First-principles data

r2SCAN+rVV10 gives an isolated slab with 6 metal-atom layers built from bulk ferroelectric Pca21 ZrO2 in the (001) orientation (Ge-doped in the outermost cation plane of the negative polar face, 1 Zr replaced per 1×2 cell of 53 Å², 2 H⁺ per cell added to that face and 2 OH⁻ to the positive face, polar axis c) (remark: not checked against measurements) a reaction energy for Ge doping that consumes rutile GeO2 and yields monoclinic ZrO2 of -0.521 eV per Ge.